{"compound": "BaClBr", "space_group": "P4/nmm", "system": "neutral Br vacancy, 24-atom cell", "method": "DFT-PBE", "mean outward shift of the defect site's first shell of neighbours [Å]": -0.011, "largest shift of a host atom [Å]": 0.071}
{"compound": "Ag5CuSn2", "space_group": "Pmm2", "system": "neutral interstitial O, 32-atom cell, from the pure elements", "method": "DFT-PBEsol", "formation energy [eV]": -0.41}
{"compound": "Ge3C", "space_group": "R3m", "system": "(11-20) surface, 7.1 Å film", "method": "DFT-PBE", "remark": "doubtful: it includes the strain energy of another functional's geometry", "surface energy [J/m²]": 0.53}
{"compound": "ordered Ge0.75Si0.25O2", "space_group": "P2/m", "system": "substitutional N impurity at the O site (site 3 of 4), 12.5% N", "method": "DFT-PBE", "remark": "doubtful", "largest spin moment on one atom [μB]": 0.583}